DFT results

Bi4 Se2 Te1 in No. 12 was studied in HSE06 hybrid DFT (remark: doubtful: it includes the strain energy of another functional's geometry), where its energy of mixing from Bi4Te3 and Bi4Se3 in the R-3m structure equals 22.30 meV/atom.